DFT results

ωB97M-V/SMD//B3LYP-D4 predicts that the aqueous cleavage of the Si-Br bond of SiH3-Br by acid hydrolysis with H3O⁺ (3 further explicit waters, etchant at 1 mol/L, associative path) (remark: this method missed its lab check; probably too high, as the hydronium must stay beside the bond) has a G_rel of the reactant complex (RC) at 25 °C, with the infinitely separated reactants set to zero of 32.4 kJ mol⁻¹, a relative Gibbs energy of the intermediate adduct (25 °C, separated reactants taken as zero) of 44.6 kJ mol⁻¹, a ΔG(TS2, Si–Br cleavage + H transfer) vs. separated reactants at 25 °C of 52.5 kJ mol⁻¹ and a product-complex free energy at 25 °C, referenced to the free reactants of 36.7 kJ mol⁻¹.

ωB97M-V/SMD//B3LYP-D4 predicts that neutral aqueous hydrolysis of ZrF₃–OZr(OH)₃ (a cluster mimicking ZrO₂) at the Zr–O bond (hydrolysis in pure water, 3 additional explicit water molecules) (remark: this method missed its lab check; includes the metal's uptake of water; the metal may hold too few waters; forms with a further bridge, which can be much lower, were left out) has a G_rel of the reactant complex (RC) at 25 °C, with the infinitely separated reactants set to zero of -85.3 kJ mol⁻¹, a transition-state Gibbs energy with respect to the separated reactants (Zr–O scission, 25 °C) of -40.8 kJ mol⁻¹ and a product-complex free energy at 25 °C, referenced to the free reactants of -71.7 kJ mol⁻¹.

PBE0-D3(BJ)/SMD//B3LYP-D4 predicts that Y–O bond cleavage in YCl₂(H₂O)-OY(OH)₂(H₂O) (a cluster model of Y₂O₃) by H₂O₂ in aqueous solution with the reagent's O–O bond left intact (3 additional explicit water molecules, 1 M etchant, pathway in which the metal first binds the incoming group) (remark: this method missed its lab check; includes the metal's uptake of water; the metal may hold too few waters; forms with a further bridge, which can be much lower, were left out) has a G_rel of the reactant complex (RC) at 25 °C, with the infinitely separated reactants set to zero of -72.1 kJ mol⁻¹, a Gibbs energy of activation Δ‡G for TS1 measured from the isolated reactants (formation of the Y-O bond, 25 °C) of -46.0 kJ mol⁻¹, a G(first intermediate) − G(separated reactants) at 25 °C (intermediate with the bond intact and a new non-water group on the metal) of -71.3 kJ mol⁻¹, a Gibbs free energy change at 25 °C from the separated reactants to the second intermediate, with the bond intact and a new non-water ligand on the metal center of -78.3 kJ mol⁻¹, a Gibbs free energy change at 25 °C from the separated reactants to the third transition state (2 H transfers) of -51.0 kJ mol⁻¹ and a G_rel of intermediate 3 (bond intact, new non-H2O ligand on metal, zero at separated reactants, 25 °C) of -49.1 kJ mol⁻¹.

LC-ωPBE-D3(BJ)/SMD//B3LYP-D4 predicts that the aqueous oxidation of the Si-Si bond of Si(OH)-Si across the dimer of a nine-atom cage cut from Si(100) and capped with H (a cluster model of silicon) by peracetic acid (3 extra explicit H2O, [etchant] = 1 M, multistep oxidation pathway) (remark: this method missed its lab check) has a G_rel of the reactant complex (RC) at 25 °C, with the infinitely separated reactants set to zero of 9.2 kJ mol⁻¹, a relative Gibbs energy of the intermediate adduct (25 °C, separated reactants taken as zero) of 83.8 kJ mol⁻¹, a ΔG‡ of TS2 measured from the separated reactants at 25 °C (Si–O formation with Si–Si and O–O scission) of 95.5 kJ mol⁻¹ and a product-complex free energy at 25 °C, referenced to the free reactants of -490.7 kJ mol⁻¹.